Calculated properties

Ra4Sr2Se5S (space group C2/m) by DFT-PBEsol -> static dielectric constant ε$_0$ 16.4